Task: estimate the HSE06 result for tetragonal VGeO4 (space group I-4, no. 82).
Answer: highest spin magnetic moment among all atomic sites 0.798 μB

Q: What does PBEsol give for MgCdZnO3 (space group P-3m1) (remark: doubtful)?
A: The one-third of the trace of the high-frequency dielectric tensor is 5.086 and the mean long-wavelength refractive index is 2.255.